Q: What does r2SCAN meta-GGA give for Al1 Hf1 Ti6 in P3̄m1 (2 + 2 superlattice)?
A: The DOS within ~0.4 eV of E_F is 1.016 states/eV per atom.

Q: What does HSE06 hybrid DFT give for ZrNb2Cd in P42/mmc?
A: The DOS within ~0.4 eV of E_F is 0.879 states/eV per atom.

Task: estimate the DFT (PBEsol) result for Au1 Ni1 Si2 Zr1 in I4̄m2.
Answer: DOS within ~0.4 eV of E_F 0.386 states/eV per atom

Task: estimate the DFT (PBEsol) result for Fe2 Ni5 Pd5 in Pmmm (1 + 1 superlattice).
Answer: DOS within ~0.4 eV of E_F 0.993 states/eV per atom, degree of spin polarisation around E_F -54.31 % and maximum local spin moment 3.109 μB